Calculated properties

Task: estimate the r²SCAN on HSE06 geometries result for Mn_Ga in wurtzite GaN (charge +2, spin 1, about C3v symmetry, nucleus: Ga with 4 N at 1.94 to 1.96 Å, 5.53 Å from the atom with the most spin, mean of 3 alike).
Answer: ⁶⁹Ga quadrupolar coupling constant CQ 5.65 MHz and atomic spin population (Voronoi partitioning) 0.001 electrons